First-principles data

Crystal	Symmetry	Case	Functional	Remark	Result
CH3NHCH(ads) → CH3NHC(ads) + H(ads) on Si-terminated CoSi2(111)	-	-	harmonic transition-state theory on optB88-vdW//rev-vdW-DF2	the same calculation in rev-vdW-DF2 missed its lab check on barriers	log10 of the forward rate constant in s⁻¹ at 200 °C 5.0; log10 of the forward rate constant in s⁻¹ at 300 °C 6.6; log10 of the forward rate constant in s⁻¹ at 400 °C 7.8; log₁₀(k_−1/s⁻¹), reverse step, per site with θ = 1 for each reacting adsorbate, T = 300 °C 5.6
Ti (titanium)	P63/mmc, No. 194	interstitial B atom, lowest-energy site, B coordinated by 6 Ti	DFT (r2SCAN)	rough, from a coarse k-mesh	V_rel 11.0 Å³
the aqueous cleavage of the Si-Si bond of Si(SiH3)(CH3)(OH)-SiH3 (a cluster model of silicon with carbon) by OH⁻	-	3 further explicit waters, etchant at 1 mol/L, associative path	r2SCAN-D4/SMD//B3LYP-D4	this method missed its lab check	product-complex free energy at 25 °C, referenced to the free reactants -98.9 kJ/mol
the aqueous cleavage of the Si-O bond of Si(OSiH3)2(OH)-OSiH3 (a cluster model of SiO2) by H2SO4	-	3 further explicit waters, etchant at 1 mol/L, its parts already together, associative path	r2SCAN-D4/SMD//B3LYP-D4	this method missed its lab check	Gibbs energy change ΔG for forming the prereaction complex from the separated reactants at 25 °C 22.3 kJ/mol; first transition-state free energy with respect to infinitely separated reactants (silicon–oxygen bond formation and hydrogen transfer, 25 °C) 64.7 kJ/mol; Gibbs free energy change for forming the intermediate adduct from the separated reactants at 25 °C 70.1 kJ/mol; product-complex free energy at 25 °C, referenced to the free reactants 39.0 kJ/mol